{"compound": "the reaction HCl* + O* → OH* + Cl* on Al-terminated Al3Ta(110)", "method": "RPBE//rev-vdW-DF2", "remark": "no saddle, as the path falls straight to the products; the top lies below the separated reactants or products", "E_a along the proposed path (from separately adsorbed reactants) [eV]": -0.08}
{"compound": "amorphous SiO₂ bearing 4.1 OH groups per square nanometer", "system": "surface O atom (bonded to 2 Si, and to Hf of the adsorbate; 2.3 Å below the adsorbate-free surface's top heavy atom) beside intact adsorbed Hf(OMe)4, coverage 0.69 per nm²", "method": "r²SCAN+rVV10", "remark": "one small patch, and a learned potential made the glass; the surface is metastable, as it has a lower form", "smallest bond length d(O–Si) [Å]": 1.66, "distance from O to its farthest bonded Si neighbor [Å]": 1.73, "r(O_surf–Hf_ads) [Å]": 2.35}
{"compound": "a free-standing (001) film of 6 cation layers cut from brookite (Pbca) TiO2", "system": "indexed on a 9.2 × 5.4 × 5.1 Å cell, with 1 H2O taken up on each face per 50 Å² cell", "method": "r²SCAN+rVV10", "remark": "not checked against measurements", "effective coordination number (ECoN) of cation layer 1, counted from the surface (average of the two surfaces)": 4.5, "effective coordination number (ECoN) of cation layer 2, counted from the surface (average of the two surfaces)": 5.7, "effective coordination number (ECoN) of cation layer 3, counted from the surface (average of the two surfaces)": 5.7}
{"compound": "wurtzite cadmium sulfide", "space_group": "P6₃mc, #186", "system": "substitutional Si on the Cd site, in the growth that favours it most, with chemical potentials relative to the elements of 0 eV for Si and -0.29 eV for Cd", "method": "r²SCAN+rVV10 with HSE06 band edges + a hydrogenic model with r²SCAN's band mass", "remark": "not checked against measurements", "E_f(q = +1, E_F = E_VBM) [eV]": 0.11, "E_f(q = 0, E_F = E_VBM) [eV]": 2.31}
{"compound": "gaseous TiF4(CO)", "system": "name: carbonyltetrafluorotitanium", "method": "r²SCAN-D4//ωB97X-D3(BJ)", "remark": "not checked against measurements; DFT may falsely share the charge between the ion's pieces", "adiabatic ionisation potential (AIP) for forming the cation as weakly bound fragments [eV]": 11.94}
{"compound": "In₂O₃ in the amorphous state", "system": "O atom (bonded to 3 In; 3.71 Å from the defect) at interstitial H (charge +1; as a hydroxyl; nearest metals In at 2.7 Å, In at 2.7 Å, In at 2.7 Å, In at 2.8 Å and In at 2.9 Å)", "method": "LAK on r²SCAN geometries", "remark": "such values missed their lab check; a learned potential made the glass", "¹⁷O C_Q [MHz]": 4.28}
{"compound": "splitting of a free SbF₃ molecule into neutral SbF₂ and F fragments", "method": "CCSD(T)//ωB97X-D3(BJ)", "remark": "not checked against measurements", "bond dissociation energy at 0 K [eV]": 5.05}
{"compound": "amorphous HfO₂ bearing 6.7 OH groups per square nanometer", "system": "O atom (in C5HF6O2; bonded to C; accepting an H bond from O) of reacted hexafluoroacetylacetone (enol) (split into C5HF6O2 (on Hf) and H (on O)), coverage 0.84 per nm²", "method": "r²SCAN+rVV10", "remark": "one small patch, and a learned potential made the glass; other products may be lower", "bond distance R(O–C) [Å]": 1.24, "d(H···A) of the H-bond accepted from O [Å]": 1.69, "height along the surface normal, measured from the adsorbate-free slab's topmost heavy atom [Å]": -0.6}